DFT results

formula  space group  system  method  remark  result
MgPdZn<sub>2</sub>  No. 139  -  PET-MAD-S 1.6 (machine-learned potential)  -  lowest zone-center optical phonon frequency (negative if imaginary) 114.9 cm^-1
NaCuC2  P4/mmm  +0.5% uniaxial strain along [100]  rev-vdW-DF2  -  V/N 17.2 A^3/atom
TiTa<sub>2</sub>Nb<sub>3</sub>  No. 123  -3% [110] uniaxial strain  PBEsol  -  density of states within about 0.2 eV of the Fermi energy 1.615 states/eV per atom; strain energy per atom 4.930 meV atom⁻¹; longitudinal stress in uniaxial tension (+) or compression (−) -2.942 GPa
LuTi<sub>2</sub>Ga<sub>4</sub>  No. 139  +2.4% [001] uniaxial strain  r2SCAN  -  density of states within about 0.2 eV of the Fermi energy 0.742 states/eV per atom; strain energy per atom 4.397 meV atom⁻¹; longitudinal stress in uniaxial tension (+) or compression (−) 3.357 GPa
LaPtGe<sub>2</sub>Sn  No. 107  -  r2SCAN-L  -  V/N 22.4 A^3/atom
Ti<sub>4</sub>Ni<sub>4</sub>In<sub>2</sub>SbAs  No. 82  -  r2SCAN  doubtful  electron effective mass m* 0.69 m_e
LaCo<sub>2</sub>In<sub>2</sub>B  No. 123  -  PBEsol  -  V/N 16.8 A^3/atom
SbSO<sub>3</sub>F  No. 11  -  PBEsol  -  mean clamped-ion dielectric constant 3.450; long-wavelength refractive index n<sub>∞</sub> averaged over polarisation directions 1.857